{"compound": "Pb5Se3Te2", "space_group": "C2/m", "system": "neutral Cu interstitial, 30-atom cell, from the pure elements", "method": "DFT (PBEsol)", "defect formation energy [eV]": 1.06}
{"compound": "PtPdSe4", "space_group": "P21/c", "system": "(010) surface, 11.8 Å film", "method": "HSE06@PBE", "electron affinity [eV]": 4.40}
{"compound": "K2PtS2", "space_group": "C2/m, No. 12", "system": "Ga_Pt defect, sublattice concentration 1/7", "method": "DFT-LDA", "substitution energy [eV]": 1.06}
{"compound": "Ga5Al3As8", "space_group": "P3m1, No. 156", "system": "Si_Ga defect (site 5 of 5), sublattice concentration 1/15", "method": "DFT (PBE)", "lattice constant a [Å]": 4.072, "lattice constant c [Å]": 26.60, "mean distance from the doped site to its 4 nearest neighbours [Å]": 2.443, "change in volume per atom [%]": 0.293}
{"compound": "NiCu5", "space_group": "C2/m, No. 12", "system": "(1 0 0) surface plane, 18.4 Å thick", "method": "DFT (r2SCAN)", "work function [eV]": 4.86}
{"compound": "CoAl", "system": "(100)-oriented film, around 8 Å in thickness, indices relative to the ordered structure's axes", "method": "DFT (PBE)", "net moment [μB/atom]": 0.31}
{"compound": "In5GaPSb2As3", "space_group": "Cm, No. 8", "method": "revPBE", "remark": "doubtful: it includes the strain energy of another functional's geometry", "energy of mixing from In5GaPSb5 and In5GaPAs5 in the Cm structure [meV/atom]": 10.58}
{"compound": "Ba2LaCu2TaO8", "space_group": "P4/mmm, No. 123", "system": "neutral H_i defect, simulation box of 28 atoms", "method": "DFT (PBEsol)", "density of states within about 0.4 eV of the Fermi level [states/eV per atom]": 0.172}
{"compound": "Pb4Te3S", "space_group": "Pm-3m", "method": "PET-OMat-S (machine-learned potential)", "remark": "doubtful: the cell and its end members may not have kept one structure", "energy of mixing from PbS and PbTe in the Fm-3m structure [meV/atom]": 50.13}
{"compound": "Ti8C2SeS", "space_group": "C222, No. 21", "method": "DFT (PBEsol)", "density of states within about 0.4 eV of the Fermi level [states/eV per atom]": 0.775, "energy of mixing from Ti4CS and Ti4CSe in the I-4m2 structure [meV/atom]": -2.026}
{"compound": "KRbSn2O3", "space_group": "R-3m, No. 166", "method": "mBJ", "theoretical widest gap near the Fermi level [eV]": 1.711, "theoretical gap between filled and empty levels [eV]": 1.711}
{"compound": "Ga5NP3As", "space_group": "Imm2, No. 44", "system": "(1 0 0) surface plane, 7.5 Å thick", "method": "r2SCAN+D4", "ionization energy [eV]": 5.13}
{"compound": "SnSSe", "space_group": "P3m1, No. 156", "system": "neutral V_Sn defect (next to 6 Se), simulation box of 24 atoms", "method": "PBE+D3(BJ)", "mean outward shift of the defect site's first shell of neighbours [Å]": -0.217, "largest shift of a host atom [Å]": 1.265}
{"compound": "rock-salt TiN", "space_group": "Fm-3m", "method": "DFT-LDA", "density of states within about 0.2 eV of the Fermi level [states/eV per atom]": 0.422, "mean Fermi velocity [10⁵ m/s]": 7.060}
{"compound": "Bi2Te3", "space_group": "R-3m, No. 166", "system": "nanosheet, 3 layers thick", "method": "PBE+D3(BJ)", "cleavage energy [J/m2]": 0.46}
{"compound": "PbSnSe2", "space_group": "R-3m", "system": "(11-20) surface, 4.3 Å film", "method": "DFT (PBEsol)", "electron affinity [eV]": 3.46}
{"compound": "Pb3SSeTe", "space_group": "P3m1", "system": "(11-20) surface, 8.6 Å film", "method": "DFT (PBE)", "remark": "doubtful: it includes the strain energy of another functional's geometry", "surface energy [J/m2]": 0.23}
{"compound": "Ga2InAsSb2", "space_group": "P3m1, No. 156", "system": "(11-20) surface plane, 4.3 Å thick", "method": "PET-MAD-S 1.6 (machine-learned potential)", "surface energy [J/m2]": 0.40}
{"compound": "Mg5CdTe5Se", "space_group": "P31m, No. 157", "method": "PET-OMat-S (machine-learned potential)", "energy of formation [eV/atom]": -0.86}
{"compound": "GeSi2N4", "space_group": "Cc, No. 9", "method": "HSE06@PBE", "theoretical widest gap near the Fermi level [eV]": 4.952, "theoretical gap between filled and empty levels [eV]": 4.952}
{"compound": "BaCdAsF", "space_group": "P4/nmm, No. 129", "system": "Cu_Cd defect, sublattice concentration 1/8", "method": "DFT (PBE)", "theoretical widest gap near the Fermi level [eV]": 1.110, "theoretical gap between filled and empty levels [eV]": 0.000}
{"compound": "WMoCuAl5", "space_group": "P4/mmm, No. 123", "system": "neutral Cu_Mo defect, 32-atom supercell, elemental reference states", "method": "PET-OMAD-S (machine-learned potential)", "defect formation energy [eV]": 0.78}
{"compound": "CoSi2", "system": "(110)-oriented film, ~10 Å thick, outermost Co replaced by W", "method": "WC", "work function [eV]": 4.93}
{"compound": "WRh3", "space_group": "P6_3/mmc, No. 194", "system": "(0001) surface plane, 10.8 Å thick", "method": "DFT (PBEsol)", "density of states within about 0.2 eV of the Fermi level [states/eV per atom]": 1.030}